Formula  Case  Functional  Remark  ΔG of the product complex vs. separated reactants (25 °C) [kJ/mol]
the aqueous cleavage of the Si-O bond of Si(OSiH3)(OH)2-OH (a cluster model of SiO2) by HF2⁻  3 further explicit waters, etchant at 1 mol/L, associative path  ωB97M-V/C-PCM//B3LYP-D4  this method missed its lab check  -0.3
aqueous cleavage of the Si-Si bond of Si(AsH2)(SiH3)(OH)-SiH3 (a cluster model of silicon with arsenic) by OH⁻  associative pathway, 3 additional explicit waters, etchant concentration 1 mol/L  ωB97M-V/C-PCM//B3LYP-D4  this method missed its lab check  -107.6
the aqueous cleavage of the Si-N bond of Si(NH2)3-NH2 (a cluster model of silicon nitride) by two HF  3 further explicit waters, etchant at 1 mol/L, its parts already together, associative path  ωB97M-V/C-PCM//B3LYP-D4  this method missed its lab check  -114.3
aqueous cleavage of the Si-O bond of Si(OH)2-O in the ring Si(OH)2O(SiH2O) (a cluster model of strained SiO2) by acid hydrolysis with H3O⁺  associative pathway, 3 additional explicit waters, etchant concentration 1 mol/L  ωB97M-V/C-PCM//B3LYP-D4  this method missed its lab check; probably too high, as the hydronium must stay beside the bond  -60.2